Computed values

Calculations on NaAg4Mn2Cl12 (P2/m) with r2SCAN+U+rVV10 yield an average volume per atom of 24.0 Å3/atom.

Calculations on Pd2NiLi (I4/mmm) with r²SCAN yield a ΔH_f of -0.17 eV atom⁻¹.

With r²SCAN, we obtain for MgCu2-type Al2Sr (Fd-3m) a crystallographic density D_x of 3.34 g/cm3, an energy relative to the most stable decomposition products of 16 meV per atom, a cohesion energy of 3.28 eV atom⁻¹ and a density of states at the Fermi level of 0.44 per eV per atom. Measurements on Al2Sr (orthorhombic, Imma) find a density of 3.12 g/cm³.

Calculations on AlLiRb2F6 (Fm-3m) with HSE06 yield a calculated direct band gap of 9.95 eV.

With r²SCAN, we obtain for PbSb2F12 (Pa-3) a crystallographic density D_x of 5.23 g/cm3 and a cohesion energy of 3.75 eV atom⁻¹.

With r²SCAN, we obtain for Li7Ti2Ag6 (P-3m1) a ΔH_f of -0.05 eV atom⁻¹.

Calculations on Sr2SiS4 (Ama2) with r²SCAN yield an electronic part of the relative permittivity (ε_el) of 4.33, a lowest zone-center optical phonon frequency of 41 cm-1 and a highest Γ-point phonon frequency including LO–TO splitting of 543 cm-1.

With r2SCAN+U, we obtain for FeCuF5 (C2) a calculated direct band gap of 0.73 eV.

With r²SCAN, we obtain for Rh2F13 (P-1) an average volume per atom of 14.2 Å3/atom.

With r2SCAN+rVV10, we obtain for TcVI6 (P2_1/m) a maximum local moment m_max of 2.25 μ_B, a saturation magnetisation μ_0M_s of 0.00 T and an energy gain of the FM state over the most stable alternative spin configuration of -98 meV per magnetic atom.

Calculations on Bi2AuAg2Cs3 (C2/m) with r2SCAN+rVV10 yield a net magnetization of 0.00 Bohr magnetons per atom.

With r²SCAN, we obtain for ZnFe3Zr2 (P6_3/mmc) a ΔH_f of -0.20 eV atom⁻¹.

With PBEsol+U+V (U and V by linear response), we obtain for BeFeBF7 (P1) a PBEsol+U+V band gap of 5.51 eV.

With rev-vdW-DF2, we obtain for SbICl2 (P2_1/m) a crystallographic density D_x of 4.18 g/cm3.

With r2SCAN+U+rVV10, we obtain for TiRbCl3 (R-3c) a crystallographic density D_x of 3.07 g/cm3 and an energy relative to the most stable decomposition products of -36 meV per atom.

Calculations on TcVCl6 (C2) with r2SCAN+rVV10 yield a maximum local moment m_max of 2.02 μ_B, a saturation magnetisation μ_0M_s of 0.00 T and an energy gain of the FM state over the most stable alternative spin configuration of -149 meV per magnetic atom.

With r2SCAN+U, we obtain for Fe7O9F3 (P1) a maximum local moment m_max of 3.94 μ_B and an energy gain of the FM state over the most stable alternative spin configuration of -239 meV per magnetic atom.

With r²SCAN, we obtain for Hf3Ni3Sb4 (R3m) (no spin) a ΔH_f of -0.57 eV atom⁻¹.

With r²SCAN, we obtain for CoNa4S4 (P-42_1c) a ΔH_f of -0.90 eV atom⁻¹.

Calculations on Cd2Ba3Sb2Te2 (R-3m) with r2SCAN+rVV10 yield an average volume per atom of 36.9 Å3/atom.

With r²SCAN, we obtain for NbO2F (P3_121) an elastic shear modulus of 69 GPa and a Young modulus of 172 GPa.

Calculations on FeOHCl (Cc) with r2SCAN+U yield an average volume per atom of 13.3 Å3/atom.

With PBE, we obtain for Co4ZrLi (F-43m) a net magnetization of 0.72 Bohr magnetons per atom.

Calculations on YRhAs (P-62m) with PBE yield a crystallographic density D_x of 7.94 g/cm3, an energy relative to the most stable decomposition products of 6 meV per atom, a cohesion energy of 5.41 eV atom⁻¹ and a density of states at the Fermi level of 0.76 per eV per atom.